Calculated properties

DFT (LDA) run on Ba2Nb2O7 (#12), uniaxially strained by +1.5% along [010] finished: strain energy = 0.149 meV/atom, uniaxial stress (tension positive) = 0.174 GPa
DFT-HSE06 run on Pb2SeTe (#129), biaxially strained by +0.8% in the (001) plane (remark: without LO-TO splitting) finished: highest-frequency Γ mode without LO–TO splitting = 124 cm-1
DFT-r2SCAN run on K4SiGeP4 (I222), -2% uniaxial strain along [001] (remark: without LO-TO splitting) finished: highest-frequency Γ mode without LO–TO splitting = 450 cm-1
vdW-DF2 run on InS (Pnnm), -1.2% biaxial strain in the (100) plane finished: strain energy = 1.266 meV/atom, ⟨σ∥⟩ (tension positive) = -0.604 GPa
PBEsol+SOC run on Ac2O3 (#164), at a pressure of 16 GPa finished: calculated minimum direct band gap = 3.511 eV
DFT-r2SCAN run on Nb4CN2 (#119) finished: bulk resistivity at room temperature = 47.6 μΩ·cm
EAM (force field) run on PdNi2Al (#123), uniaxially strained by -1.5% along [001] finished: minimum optical phonon frequency ω_min at the Γ point (imaginary modes negative) = 122.0 cm-1
r2SCAN+D3(BJ) run on Al2Te3 (Cc), at 2 GPa finished: minimum optical phonon frequency ω_min at the Γ point (imaginary modes negative) = 45.71 cm-1, average high-frequency dielectric constant = 7.673, orientationally averaged refractive index in the long-wavelength limit = 2.770
SevenNet-0 (machine-learned potential) run on BaSr2InO (#123) finished: ΔHf = -1.36 eV atom⁻¹
DFT-PBEsol run on Ru2Co2PtNi (#123) finished: average DOS within approximately ±0.2 eV of the Fermi level = 1.533 states/eV per atom, spin polarization near EF = -27.34 %, maximum local spin moment = 1.372 Bohr magnetons
SCAN+rVV10 run on 3R graphite (C), uniaxially strained by -1% along [11-20] finished: strain energy = 3.187 meV/atom, uniaxial stress (tension positive) = -11.16 GPa
DFT-r2SCAN run on Pt2Mo-type MoNi2 finished: average DOS within approximately ±0.2 eV of the Fermi level = 0.683 states/eV per atom, average Fermi velocity = 3.989 10⁵ m/s, direction-averaged Drude plasma frequency = 5.426 eV, orientation-averaged ρλ product = 8.248 10⁻¹⁶ Ω m²